## N2O(ads) → NO(ads) + N(ads) on Ru(0001) at an O precoverage of 9.8 nm⁻², surface cell area 1.02 nm²
r2SCAN+rVV10//rev-vdW-DF2 results
remark: the same calculation in rev-vdW-DF2 missed its lab check on clean surfaces' barriers; the barrier may be too high, as the path starts above the reactants' lowest state
activation barrier from the adsorbed reactant: 0.96 eV
reverse activation barrier from the separately adsorbed products: 1.93 eV
energy of the transition state relative to the gas-phase reactant: 0.07 eV
energy of the transition state less that on the clean surface, both relative to the gas: 1.43 eV

## Ir(acac)(CO)2* → Ir(acac)(CO)* + CO* step on iridium (111) bearing 23.0 B per nm², 1.61 nm² cell, acac: acetylacetonate
rev-vdW-DF2 results
remark: this method missed its lab check on clean surfaces' barriers; the layer has a lower arrangement that the search missed; the barrier may be far too high, as the path may not begin at the reactant's lowest pose; the surface itself rearranges; the search may have missed a lower arrangement of the layer
activation barrier from the adsorbed reactant: 0.73 eV
energy of the transition state relative to the gas-phase reactant: -1.90 eV